We ran TASK on Zn₂(BO₃)(OH) (space group No. 4) and found that its TASK-calculated energy separation between the lowest direct gap and the fundamental gap is 0.18 eV. We ran TASK on SnS₂O₆F₂ (space group No. 14) and found that its TASK-calculated energy separation between the lowest direct gap and the fundamental gap is 0.16 eV. We ran TASK on LiGaF₃ (space group No. 2) and found that its TASK-calculated energy separation between the lowest direct gap and the fundamental gap is 0.08 eV. When Pb₂Bi₂HgTe₅ (space group No. 166) is calculated with TASK, the TASK-calculated energy separation between the lowest direct gap and the fundamental gap is 0.00 eV. When Mg(SCN)2 (space group P21/c) is calculated with TASK, the TASK-calculated energy separation between the lowest direct gap and the fundamental gap is 0.00 eV. When LiSi2P3 (space group Imm2) is calculated with TASK, the TASK-calculated energy separation between the lowest direct gap and the fundamental gap is 0.00 eV.